DFT results

crystal & space group & functional & frequency of the lowest Γ-point optical mode (negative values denote imaginary frequencies) [cm^-1] \\
\hline
AuHg$_{4}$ & I4/m, tetragonal & SevenNet-l3i5 (machine-learned potential) & -29.23 \\
InAl$_{2}$P$_{2}$Bi & Imm2, orthorhombic & PET-OMAD-S (machine-learned potential) & 45.16 \\